* tetragonal TiNi12Ge3 (P4/mmm, #123): DFT-r2SCAN average atomic basin volume of titanium from Bader analysis 8.7 Å3, average atomic basin volume of nickel from Bader analysis 11.0 Å3, average atomic basin volume of germanium from Bader analysis 12.4 Å3
* tetragonal Ca4YMg5 (P4/mmm, #123): DFT-r2SCAN density of states at the Fermi level 0.75 per eV per atom
* monoclinic Ba6Sn7S20 (C2/c, #15): r2SCAN+rVV10 46 component of the elastic stiffness tensor in Voigt notation 1.4 GPa
* rhombohedral LiPb2InO6 (R3, #146): DFT-r2SCAN electron effective mass 0.27 m_e